Calculated properties

crystal  symmetry  system  theory  remark  result
wurtzite aluminum nitride  P6_3mc  complex of beryllium replacing aluminum and a vacancy on the nitrogen sublattice, q = 0, point group Cs  RPBE at r2SCAN's lattice  -  mean Be–N distance (defect Be to 3 N neighbours) 1.709 Å
coherent, periodic (110) multilayer of perovskite-phase BaTiO3 and BaZrO3  -  1/1 cation-layer stacking, stress-free  r2SCAN+rVV10  not checked against measurements  energy with respect to 0.5 BaTiO3 + 0.5 BaZrO3 in their perovskite phases 1.2 meV per formula unit
α-cristobalite SiO2(101) with 4.9 F per nm²  -  N atom (bonded to 2 C and Si, and to Si of the surface) of intact adsorbed SiMe2(NMe2)2, coverage 0.61 per nm²  r2SCAN ΔSCF on r2SCAN+rVV10 geometries  not checked against measurements  N 1s binding energy shift relative to N bonded to 2 C and one Si in gas-phase SiMe2(NMe2)2 2.01 eV; N 1s core-electron binding-energy shift excluding final-state effects, relative to N coordinated by 2 C and Si in gas-phase SiMe₂(NMe₂)₂ 2.98 eV; final-state contribution to the N 1s binding-energy shift relative to N bonded to 2 C and Si in gas-phase SiMe2(NMe2)2 -0.97 eV
amorphous 1:1:2 indium-gallium-zinc oxide  -  O atom (bonded to 1 In and 2 Zn; 2.28 Å from the defect) at an O vacancy (charge +2; the missing O was bonded to 2 In and 2 Zn; nearest metals Zn at 2.3 Å, In at 2.3 Å, In at 2.4 Å, Zn at 2.9 Å and Zn at 3.2 Å)  LAK on r2SCAN geometries  such values missed their lab check; a learned potential made the glass; includes a lasting rearrangement of the glass  C_Q (e²qQ/h) of ¹⁷O 3.06 MHz
cubic diamond (carbon)  -  substitutional vanadium impurity, charge 0, spin 1/2, about D2d symmetry, nucleus: C with 4 C at 1.54 to 1.56 Å, 2.96 Å from the atom with the most spin, mean of 8 alike  r2SCAN on HSE06 geometries  in a test radical the isotropic part was over 25% off the all-electron value  isotropic ¹³C hyperfine coupling constant 0.30 MHz; dipolar part of the ¹³C hyperfine interaction, (A∥ − A_iso)/2 0.79 MHz
Mo in place of one N atom in the top plane of the N-terminated ε-TaN(10-11) surface  -  Mo relaxes off the site  RPBE on rescaled rev-vdW-DF2 geometries  the same calculation in rev-vdW-DF2 missed its lab check on pure metals  ΔE_sub for Mo replacing N, bulk Mo and gas-phase NH3 − 3/2 H2 references 3.37 eV
amorphous In-Ga-O with In:Ga = 2:1  -  In atom (bonded to 5 O; 3.61 Å from the defect) at an O vacancy holding one H (charge -1; as H on metal; the missing O was bonded to 2 In and 1 Ga; nearest metals Ga at 1.9 Å, In at 2.2 Å, In at 2.3 Å, In at 3.0 Å and In at 3.6 Å)  HSE06 on r2SCAN geometries  such values missed their lab check, which had only other elements; a learned potential made the glass; it may ionize in a larger cell; metals trap two of the electrons, and in HSE06 such forms are almost never as stable as charge +1; includes a lasting rearrangement of the glass  ¹¹⁵In quadrupole coupling C_Q (eQV_zz/h) -167 MHz
HCN adsorbed on Si-terminated Mo3Si(110) precovered with 17.7 Si per nm²  -  1.35 nm² cell  rev-vdW-DF2  the search may have missed a lower arrangement of the layer  net atoms-in-molecules (AIM) charge of the adsorbate -2.61 e; work function change upon adsorption, ΔΦ -0.03 eV; largest harmonic frequency of the adsorbed species 2936 1/cm
an adatom of Al on free-standing monolayer GeSe (puckered)  -  -  HSE06 hybrid DFT  the same atoms are lower as another defect; not checked against measurements  binding energy of the free neutral atom to the sheet (positive if bound) 1.80 eV
polar o-Hf0.5Zr0.5O2 with 3.12% of the cations replaced by Zn and 1.56% of the O sites left vacant as compensation  -  (111) film, -2% biaxial strain, one Zr16Hf15ZnO63 SQS, lowest-barrier unconstrained switching path found, 32 f.u.  HSE06 on r2SCAN+rVV10 geometries  not checked against measurements  polarisation switching barrier 23.6 meV per formula unit
baddeleyite-type hafnium dioxide  -  complex of carbon replacing oxygen and titanium replacing hafnium, charge -1, spin 1/2, on the O site with 4 Hf at a mean 2.20 Å, about C1 symmetry, nucleus: O with 1 Ti at 2.02 Å and 2 Hf at 2.04 to 2.10 Å, 2.73 Å from the atom with the most spin  HSE06 hybrid DFT  this charge is never the stable one  principal component of A(¹⁷O) with the smallest absolute value -4.12 MHz; ¹⁷O principal hyperfine coupling constant (middle by magnitude) -4.61 MHz; principal component of A(¹⁷O) with the largest absolute value -11.4 MHz; core-polarization contribution to the ¹⁷O isotropic hyperfine coupling constant 1.62 MHz
WC  P-6m2  free-standing 0.71 nm thick (0001) film, 5 atomic layers, both faces W-terminated, with 6.8 N atoms/nm² adsorbed in an ordered layer on the top face, 300 K, current along [1-100]  PBEsol + non-self-consistent spin-orbit coupling on rescaled r2SCAN geometries  not checked against measurements  ballistic conductance per width G/W at -0.2 eV relative to the Fermi level 6.67 G₀/nm; ballistic conductance per width G/W at -0.1 eV relative to the Fermi level 6.47 G₀/nm; ballistic conductance per width G/W at +0.1 eV relative to the Fermi level 4.87 G₀/nm; ballistic conductance per width G/W at +0.2 eV relative to the Fermi level 4.17 G₀/nm
beta-gallia  C2/m  platinum replacing gallium, charge +1, on the Ga site with 6 O at 1.94 to 2.07 Å, atom: Ga with 6 O at 1.91 to 2.13 Å, 3.1 Å from the defect  HSE06 ΔSCF on r2SCAN geometries  such values missed their lab check, which had only other elements  Ga 2p binding energy shift with respect to the corresponding site in the pristine bulk 0.44 eV; Ga 2p core-level shift with respect to the site-averaged pristine bulk value 0.39 eV
an N dangling bond (backed by two Si and one Ga) with added H near the interface of Si3N4 on the polar faces of Al0.25Ga0.75N  -  1.4 Å into the amorphous Si3N4 from interface 1, the metal face, (0001), of Al0.25Ga0.75N against Si3N4  TASK  one site in one model; one charge is only metastable; the glass itself may hold the carrier; a lower structure may be missing; the defect moves or rebonds away from this site; the carrier is trapped on other atoms nearby; the same calculation in HSE06 missed its lab check  energy of the +1/0 transition level relative to the valence-band edge of Al0.25Ga0.75N 0.29 eV
amorphous Al2O3 on amorphous InGaZnO4  -  O atom (bonded to 3 Al at 1.75 to 1.84 Å; 3.0 Å from the defect's centre; 2.8 Å into the amorphous Al2O3 from the interface) at an O vacancy with 2 N in place of 2 O beside it (charge +6; 0.1 Å into the amorphous Al2O3 from the interface) in a stack  PBEsol ΔSCF on HSE06 geometries  atoms' shifts narrowly missed their lab check; one small model of the interface; includes a wider rearrangement of the stack; an unsure alignment; atoms move off their sites  O 1s binding energy shift relative to the average inside the defect-free amorphous Al2O3 2.60 eV; O 1s ΔBE (initial-state part, ref. mean BE inside a-Al2O3 without the defect) 2.65 eV; core-hole screening part of the oxygen 1s XPS peak shift from the mean position inside the defect-free amorphous Al2O3 layer -0.05 eV
Si2Cl6_ad on the Si termination of tetragonal MoSi2(112) already bearing F adatoms at an areal density of 12.1 nm⁻²  -  lateral cell area: 1.24 nm²  RPBE//rev-vdW-DF2  the same calculation in rev-vdW-DF2 missed its lab check on clean surfaces; the surface itself rearranges; may include a further rebuilding of the surface  adsorption energy (negative values indicate binding) 0.52 eV; coverage-induced change in adsorption energy from the clean surface (positive if weaker) 0.14 eV
bcc W Σ5 (210)[001] symmetrical tilt grain boundary containing Ru  -  areal solute density 1.11 atoms/nm²  GGA-PBEsol  the same calculation in r2SCAN missed its lab check  E_seg at the most stable site (reference: most stable site in bulk W, negative = bound) -1.40 eV
β-silicon nitride  P6_3/m  boron replacing silicon, neutral defect, S = 1/2, concentration 1 × 10²⁰ cm⁻³, directionally averaged  PBEsol (partly with r2SCAN force constants) + T-matrix and Boltzmann transport  the same calculation in r2SCAN missed its lab check; leaves out scattering by the defect's spin or reorientation; this method makes the pure crystal's conductivity far too high; sensitive to a small gap between the defect's levels  lattice thermal conductivity (LTC) at T = 200 K 188 W/mK; lattice thermal conductivity (LTC) at T = 400 K 87.5 W/mK; lattice thermal conductivity (LTC) at T = 600 K 56.6 W/mK
gas-phase dissociative electron attachment e⁻ + CoFCl(tmeda) → CoFCl⁻ + tmeda  -  tmeda: tetramethylethylenediamine  ωB97M-V//ωB97X-D3(BJ)  not checked against measurements  minimum energy thermochemically required for the reaction at 0 K 0.01 eV
a-Al2O3/a-InGa3Zn2O8 stack  -  O atom (bonded to 1 O at 1.45 Å, 1 Ga at 1.97 Å and 1 In at 2.23 Å; 3.3 Å from the defect's centre; 3.2 Å into the amorphous InGa3Zn2O8 from the interface) at a Ga vacancy with added H (charge 0; 1.5 Å into the amorphous InGa3Zn2O8 from the interface) in a stack  HSE06 hybrid DFT  one small model of the interface; includes a wider rearrangement of the stack; atoms move off their sites  IAO partial charge on O in the ground state -0.44 e
reaction Rh(hfac)(CO)2* → Rh(CO)2* + hfac* on Rh(211) precovered with 5.6 CO per nm²  -  1.78 nm² cell, hfac: hexafluoroacetylacetonate  RPBE//rev-vdW-DF2  the barrier may be too high, as the path starts above the reactants' lowest state; DFT didn't follow the whole path; it binds differently on the clean surface; the clean surface's value is doubtful  change in apparent activation energy relative to the clean surface, both measured from the gas phase 3.40 eV
interstitial H near the interface of amorphous Y2O3 on amorphous SiO2  -  3.8 Å into the amorphous Y2O3 from interface 1, bonded to 1 O at charge +2, bonded to 3 Y at charge -1  HSE06 hybrid DFT  one site in one model; shallow levels aren't counted; includes a wider rearrangement of the stack; a charge may be bound only by the small cell; its depth differs with its charge  thermodynamically stable charge state with EF at the valence band maximum of amorphous Y2O3 2 e; defect charge state with the Fermi level at the conduction band edge of amorphous Y2O3 -1 e
clean NiAl(110) surface  -  ordered monolayer of the sulfonic acid C6H6O3S (R-SO3H → RSO3* + ½ H2, R = phenyl), 4.33 × 10¹⁴ molecules/cm², 2 per cell  rev-vdW-DF2  not checked against measurements  energy change per molecule on reaction of the gas with the uncoated surface (negative if energy is released) -1.79 eV; areal reaction energy ΔE/A (uncoated surface and gas as reference, ΔE < 0 favorable) -7.8 eV/nm²; Φ_bare 4.92 eV
gas-phase dissociative electron attachment e⁻ + LaH(OiPr)2 → LaH(OiPr) + OiPr⁻  -  -  B2GP-PLYP-D3(BJ)//ωB97X-D3(BJ)  not checked against measurements  minimum energy thermochemically required for the reaction at 0 K 3.11 eV
wurtzite Al0.67Sc0.33N with Mg on 2.08% of the cation sites and Si on 2.08% of the cation sites  -  stress-free, one quasi-random Al30Sc16SiMgN48 cell  DFT-LDA  -  static dielectric constant in the c-plane, strain-clamped 9.79; εzz (static, z ∥ c) at constant strain 13.78
Ni(CO)4/SiH4/H2 thermal ALD of NiSi (dosed in that order) on Ni/Si-terminated NiSi(111)  -  doses: 10 Pa for 2 s then 100 Pa for 10 s then 100 Pa for 10 s, with 5 s purges  a mean-field microkinetic model on rev-vdW-DF2 (worse than guessing on published processes)  this model missed its lab check; growth from the precursor alone may be false; the model has no sink for the precursor's carbon, so any that stays limits growth; self-limited growth, off the film's composition, with solid SiC favoured  net Ni atom uptake per ALD cycle at 200 °C 4.6 atoms/nm²
InGaZnO4 (amorphous, quench rate = 3 K/ps)  -  In atom (bonded to 6 O; 2.83 Å from the defect) at interstitial H (charge -1; as H on metal; nearest metals Ga at 1.8 Å, In at 1.9 Å, Ga at 2.6 Å, In at 2.8 Å and Zn at 3.5 Å)  HSE06 on r2SCAN geometries  such values missed their lab check, which had only other elements; a learned potential made the glass; usually not the lowest form at this charge; includes a lasting rearrangement of the glass  ¹¹⁵In quadrupole coupling C_Q (eQV_zz/h) -310 MHz
Cu2Al3  P-3m1  isolated 2 nm thick (0001) slab, 20 atomic layers thick, terminated on each side by Al 0.95 Å above the next Cu plane before relaxation, current in the [1-100] direction at 300 K  r2SCAN meta-GGA  not checked against measurements; magnetic here, unlike the bulk, perhaps spuriously; another spin state competes  ballistic-limit G/W 15.1 G₀/nm; ballistic conductance normalised to cross-sectional area 0.587 ×10¹⁵ S/m²; ballistic conductance per unit area relative to bulk 1.05; σ/σ_bulk (same constant τ) 0.903; majority-spin fraction of the ballistic conductance 53 %
uncovered (111) face of iridium  -  surface Ir atom (bonded to 9 Ir, and to 2 C of the adsorbate; 0.2 Å above the adsorbate-free surface's top heavy atom; one of 2 alike) beside the adsorbed product of the step Ru(EtCp)2 → Ru(EtCp)* + EtCp*, surface coverage 0.98 nm⁻²  PBEsol ΔSCF on r2SCAN+rVV10 geometries  its lab check passed, but had no case like this; the product may have lower forms  EB(Ir 4f7/2) (EF = 0, calibrated to one experimental line) 60.61 eV; EB(Ir 4f7/2) − EB(substrate Ir 4f7/2) -0.19 eV
W on Si's site near the interface of SiO2 on Si(001) (model 3)  -  at a depth of 1.4 Å in amorphous SiO2 from interface 2, 4-fold coordinated by O  TASK  one site in one model; the same calculation in HSE06 missed its lab check  trap energy ET − EV for the +1/0 transition, referenced to the Si valence band 0.13 eV
Au substituting for Ni in amorphous Ni60Nb40  -  averaged over sites  RPBE on r2SCAN geometries  not checked against measurements; a learned potential made the glass; only 2 sites gave a value; sites were chosen for an easy hop of the host's atom  dopant–vacancy pair binding energy, adjacent Ni vacancy, positive if attractive 0.27 eV; barrier to jump into a neighbouring Ni vacancy 0.12 eV
H interstitial in amorphous In-Sn-Zn-O (In:Sn:Zn = 4:1:1)  -  sample #2, 150 atoms  HSE06 + transition-state theory with r2SCAN prefactors  a learned potential made the glass; the activation energy is too high, to judge by measurements on In-Ga-Zn oxides  Ea of defect diffusion in charge state +1, 100–400 °C 1.13 eV; log10 of the diffusion pre-exponential factor D0 in cm²/s, charge state +1, 100 to 400 °C -1.3